First-principles data

Sn$_2$Pb$_3$S$_5$ (Immm, #71) / PET-MAD-S 1.6 (machine-learned potential) / formation energy -0.6 eV per atom
KS (P63/mmc) / r2SCAN+D3(BJ) / formation energy -1.2 eV per atom [experiment: K2S2 (P-62m): formation enthalpy -432.2 kJ/mol (298 K)]
B$_3$PAsSb (Cm, #8) / PET-OMat-S (machine-learned potential) / formation energy 0.0 eV per atom
ZrSrSO$_6$ (P312, #149) / RPA@r2SCAN / formation energy -2.3 eV per atom
ordered In$_{0.5}$Al$_{0.5}$As$_{0.25}$Sb$_{0.75}$ (R3m, #160) / LAK (remark: doubtful: it includes the strain energy of another functional's geometry) / formation energy -0.3 eV per atom
PtFrCl$_5$F (Cm, #8) / DFT-r2SCAN / formation energy -1.1 eV per atom
BaIrGe2 (R-3m) / DFT-r2SCAN / formation energy -0.6 eV per atom
FeZr$_2$Ge (P2$_1$/m, #11) / SevenNet-0 (machine-learned potential) / formation energy -0.6 eV per atom
Ca2ScAuO6 (Fm-3m) / r2SCAN+D3(BJ) / formation energy -2.2 eV per atom
Cd3PFI2 (Pm) / DFT-PBEsol / formation energy -0.7 eV per atom
NaSrP (F-43m) / DFT (LDA) / formation energy -0.8 eV per atom
SrSb3 (C2/m) / N12 / formation energy -0.4 eV per atom
Ga2Al3N5 (R3m) / MACE-MPA-0 (machine-learned potential) / formation energy -1.1 eV per atom
Al$_3$Cu$_2$Ni (P-3m1, #164) / DFT-PBEsol / formation energy -0.4 eV per atom
Ni$_4$LaGe (Cmmm, #65) / DFT-PBEsol / formation energy -0.5 eV per atom
YAgSn2S4 (P2/m) / DFT-PBEsol / formation energy -0.9 eV per atom
PbAgCs$_2$F$_6$ (Fm-3m, #225) / DFT-r2SCAN / formation energy -2.4 eV per atom
TaAs2 (P6422) / DFT-r2SCAN / formation energy -0.1 eV per atom
V$_2$NbTaC$_3$ (R3m, #160) / DFT-PBEsol / formation energy -0.5 eV per atom
Ti3GeO8 (C2/m) / DFT-r2SCAN / formation energy -2.9 eV per atom
InGa3PAs3 (P3m1) / MS-B86bl (remark: doubtful: it includes the strain energy of another functional's geometry) / formation energy -0.3 eV per atom
cobalt digermanide (Fm-3m, #225) / SCAN / formation energy -0.1 eV per atom
CuAg$_2$SbS$_4$ (I-42m, #121) / DFT-HSE06 / formation energy -0.2 eV per atom
D022-type trinickel aluminide / r2SCAN+rVV10 / formation energy -0.4 eV per atom [experiment: Ni3Al (Pm-3m): formation enthalpy -150.8 kJ/mol (298 K)]